Calculated properties

hexagonal Yb2Fe17 / DFT (r2SCAN) / absolute local spin moment on Yb including SOC: 0.17 μ_B / total spin magnetization with SOC: 45.03 μB per formula unit